Compound, System, Theory, Remark, Mixing energy relative to isostructural HfTiGe2Te8 and HfTiSi2Te8 sheets [meV per atom]
HfTiSiGeTe8, sheet, PBEsol0, doubtful: it includes the strain energy of another functional's geometry, -0.181